Crystal; Space group; Functional; ρ [g/cm3]; Energy relative to competing phases [meV per atom]; Crystal binding energy relative to isolated atoms [eV atom⁻¹]
AlScCu2O4; C2/m; DFT-r2SCAN; 4.82; 59; 5.73